DFT-PBEsol run on Sc5RuNi2 (I4/mcm, tetragonal) finished: density of states within about 0.4 eV of the Fermi level = 0.931 states/eV per atom
DFT-PBEsol run on Rh6NiAl5 (Cmmm, orthorhombic) finished: density of states within about 0.4 eV of the Fermi level = 0.537 states/eV per atom, spin polarisation near the Fermi level = -25.62 %, largest spin moment on one atom = 0.538 μB
DFT-HSE06 run on Pt6Ga8Si (R-3), neutral Ga vacancy (11-fold site), 30-atom cell finished: density of states within about 0.4 eV of the Fermi level = 0.191 states/eV per atom
DFT-r2SCAN run on Sc3AgIn2 (P-3m1, trigonal), substitutional Au on the Ag site (Au_Ag), site fraction 1/6 finished: density of states within about 0.4 eV of the Fermi level = 0.733 states/eV per atom